Simulation summary

[r²SCAN+U] CaNpO2(SeO3)2 (space group P-1): Np 6d PDOS per atom integrated over occupied states = 1.6, Np 6d-band center vs. VBM (occupied states) = -3.71 eV, Np 5f PDOS per atom integrated over occupied states = 3.6, Np 5f-band center vs. VBM (occupied states) = -1.69 eV, Se 4p PDOS per atom integrated over occupied states = 2.1, Se 4p-band center vs. VBM (occupied states) = -4.62 eV